First-principles data

According to r²SCAN, a (11-20)-oriented CoNiRu2 surface (R-3m, #166) (5.2-Å-thick slab) (remark: doubtful) has a surface energy per unit area of 2.66 J/m². According to PBEsol, a (110)-oriented Au2MgSn surface (Fm-3m, #225) (4.8-Å-thick slab) has a surface energy per unit area of 0.66 J/m². According to TM, a (010)-oriented Cd2MgSTe2 surface (Imm2, #44) (19.9-Å-thick slab) (remark: doubtful: it includes the strain energy of another functional's geometry) has a surface energy per unit area of 0.30 J/m². At the PET-OMAD-S (machine-learned potential) level, the (0001) surface of Y2Pt6P (R-3m) (5.7 Å film) shows a surface energy per unit area of 1.07 J/m².